{"compound": "gaseous LaHEt2", "system": "name: diethylhydridolanthanum", "method": "B2GP-PLYP-D3(BJ)//ωB97X-D3(BJ)", "remark": "not checked against measurements", "vertical ionization energy [eV]": 7.78, "adiabatic ionization energy (the cation is rearranged) [eV]": 6.84, "vertical electron affinity [eV]": 0.12, "adiabatic electron affinity [eV]": 0.41, "anion vertical detachment energy [eV]": 0.58}
{"compound": "gaseous B(vinyl)2", "system": "name: divinylboron", "method": "r²SCAN-D4//ωB97X-D3(BJ)", "remark": "not checked against measurements", "vertical ionization energy [eV]": 6.60, "adiabatic ionization energy [eV]": 6.59, "vertical electron affinity [eV]": 0.17, "adiabatic electron affinity [eV]": 0.60, "anion vertical detachment energy [eV]": 0.89}
{"compound": "gaseous TiCl2(OH)", "system": "name: dichloro(hydroxo)titanium", "method": "PBE0-D3(BJ)//ωB97X-D3(BJ)", "remark": "not checked against measurements", "vertical ionization energy [eV]": 8.79, "adiabatic ionization energy [eV]": 8.50, "vertical electron affinity [eV]": 0.99}
{"compound": "gaseous Si(CF3)4", "system": "name: tetrakis(trifluoromethyl)silane", "method": "B2GP-PLYP-D3(BJ)//ωB97X-D3(BJ)", "remark": "not checked against measurements", "vertical ionization energy [eV]": 12.90, "anion vertical detachment energy [eV]": 3.33}
{"compound": "gaseous CoMe(CO)4", "system": "name: tetracarbonyl(methyl)cobalt", "method": "PBE0-D3(BJ)//ωB97X-D3(BJ)", "remark": "not checked against measurements; the double hybrid and the other functionals disagree", "vertical ionization energy [eV]": 8.40, "adiabatic ionization energy [eV]": 7.63, "adiabatic electron affinity (the anion is rearranged) [eV]": 1.32}
{"compound": "gaseous Zn(OH)(acac)", "system": "name: (acetylacetonato)(hydroxo)zinc", "method": "ωB97M-V//ωB97X-D3(BJ)", "remark": "not checked against measurements", "vertical ionization energy [eV]": 9.03, "adiabatic ionization energy [eV]": 8.57, "adiabatic electron affinity [eV]": 0.33, "anion vertical detachment energy [eV]": 0.63}
{"compound": "gaseous Hdmae", "system": "name: 2-dimethylaminoethanol", "method": "r²SCAN-D4//ωB97X-D3(BJ)", "remark": "this method's mean absolute error is over its lab check's limit", "vertical ionization energy [eV]": 8.44}
{"compound": "gaseous W(CO)4(N2)", "system": "name: tetracarbonyl(dinitrogen)tungsten", "method": "r²SCAN-D4//ωB97X-D3(BJ)", "remark": "not checked against measurements", "vertical ionization energy [eV]": 8.37, "adiabatic ionization energy [eV]": 8.35, "vertical electron affinity [eV]": 1.96, "adiabatic electron affinity [eV]": 2.27, "anion vertical detachment energy [eV]": 2.28}
{"compound": "gaseous GeCl3Br", "system": "name: bromotrichlorogermane", "method": "r²SCAN-D4//ωB97X-D3(BJ)", "remark": "this method's mean absolute error is over its lab check's limit", "vertical ionization energy [eV]": 10.77}
{"compound": "gaseous SnH(NMe2)", "system": "name: (dimethylamido)hydridotin", "method": "r²SCAN-D4//ωB97X-D3(BJ)", "remark": "not checked against measurements", "vertical ionization energy [eV]": 8.24, "adiabatic ionization energy [eV]": 7.60, "vertical electron affinity [eV]": 0.49, "adiabatic electron affinity [eV]": 0.71, "anion vertical detachment energy [eV]": 0.87}
{"compound": "gaseous Ni(CO)3(PF3)", "system": "name: tricarbonyl(trifluorophosphine)nickel", "method": "PBE0-D3(BJ)//ωB97X-D3(BJ)", "remark": "not checked against measurements; the double hybrid and the other functionals disagree", "vertical ionization energy [eV]": 8.74, "adiabatic ionization energy [eV]": 8.13}
{"compound": "gaseous SiMe3(O2CH)", "system": "name: (formato)trimethylsilane", "method": "PBE0-D3(BJ)//ωB97X-D3(BJ)", "remark": "not checked against measurements", "vertical ionization energy [eV]": 10.15, "adiabatic ionization energy [eV]": 9.24}
{"compound": "gaseous Ti(NH2)4", "system": "name: tetraamidotitanium", "method": "ωB97M-V//ωB97X-D3(BJ)", "remark": "not checked against measurements", "vertical ionization energy [eV]": 9.01, "adiabatic ionization energy [eV]": 8.12, "adiabatic electron affinity [eV]": 0.30, "anion vertical detachment energy [eV]": 0.88}
{"compound": "gaseous Zr(OiPr)2", "system": "name: diisopropoxozirconium", "method": "PBE0-D3(BJ)//ωB97X-D3(BJ)", "remark": "not checked against measurements; a ground state's spin is unsure", "vertical ionization energy [eV]": 5.67, "adiabatic ionization energy [eV]": 5.46, "vertical electron affinity [eV]": 0.25, "adiabatic electron affinity [eV]": 0.56}
{"compound": "gaseous WO2F", "system": "name: fluorodioxotungsten", "method": "CCSD(T)//ωB97X-D3(BJ)", "remark": "not checked against measurements", "vertical ionization energy [eV]": 10.21, "adiabatic ionization energy [eV]": 9.72, "vertical electron affinity [eV]": 2.37, "adiabatic electron affinity [eV]": 2.59, "anion vertical detachment energy [eV]": 2.65}
{"compound": "gaseous BH2I", "system": "name: iodoborane", "method": "B2GP-PLYP-D3(BJ)//ωB97X-D3(BJ)", "vertical ionization energy [eV]": 9.84, "adiabatic ionization energy [eV]": 9.77}
{"compound": "gaseous SnH3(OiPr)", "system": "name: trihydrido(isopropoxo)tin", "method": "r²SCAN-D4//ωB97X-D3(BJ)", "remark": "not checked against measurements", "vertical ionization energy [eV]": 9.18, "adiabatic ionization energy [eV]": 8.65, "adiabatic electron affinity [eV]": 0.21, "anion vertical detachment energy [eV]": 1.70}
{"compound": "gaseous GaH3(CO)", "system": "name: carbonyltrihydridogallium", "method": "B2GP-PLYP-D3(BJ)//ωB97X-D3(BJ)", "remark": "not checked against measurements", "vertical ionization energy [eV]": 10.72, "adiabatic ionization energy [eV]": 9.73, "adiabatic electron affinity [eV]": 0.50, "anion vertical detachment energy [eV]": 1.43}
{"compound": "gaseous IrF2(OH)", "system": "name: difluoro(hydroxo)iridium", "method": "r²SCAN-D4//ωB97X-D3(BJ)", "remark": "not checked against measurements", "vertical ionization energy [eV]": 10.17, "adiabatic ionization energy [eV]": 9.56, "vertical electron affinity [eV]": 1.88, "adiabatic electron affinity [eV]": 2.32, "anion vertical detachment energy [eV]": 2.73}
{"compound": "gaseous CuH", "system": "name: copper monohydride", "method": "CCSD(T)//ωB97X-D3(BJ)", "remark": "not checked against measurements", "vertical ionization energy [eV]": 9.49, "adiabatic ionization energy [eV]": 9.48, "vertical electron affinity [eV]": 0.40, "adiabatic electron affinity [eV]": 0.40, "anion vertical detachment energy [eV]": 0.46}
{"compound": "gaseous MoF3(NH2)", "system": "name: amidotrifluoromolybdenum", "method": "PBE0-D3(BJ)//ωB97X-D3(BJ)", "remark": "not checked against measurements", "vertical ionization energy [eV]": 8.73, "adiabatic ionization energy [eV]": 8.11, "vertical electron affinity [eV]": 0.46, "adiabatic electron affinity [eV]": 1.48, "anion vertical detachment energy [eV]": 2.54}
{"compound": "gaseous HfMe(NMe2)", "system": "name: (dimethylamido)(methyl)hafnium", "method": "B2GP-PLYP-D3(BJ)//ωB97X-D3(BJ)", "remark": "not checked against measurements; the spin-orbit correction may lower a closed shell slightly too much", "vertical ionization energy [eV]": 6.25, "adiabatic ionization energy [eV]": 6.05}
{"compound": "gaseous PtBr2", "system": "name: platinum dibromide", "method": "ωB97M-V//ωB97X-D3(BJ)", "remark": "not checked against measurements", "vertical ionization energy [eV]": 10.10, "vertical electron affinity [eV]": 3.53, "adiabatic electron affinity [eV]": 3.68, "anion vertical detachment energy [eV]": 3.80}
{"compound": "gaseous BiBr2", "system": "name: bismuth dibromide", "method": "B2GP-PLYP-D3(BJ)//ωB97X-D3(BJ)", "remark": "not checked against measurements", "vertical ionization energy [eV]": 8.05, "adiabatic ionization energy [eV]": 8.04, "vertical electron affinity [eV]": 2.01, "adiabatic electron affinity [eV]": 2.46, "anion vertical detachment energy [eV]": 3.41}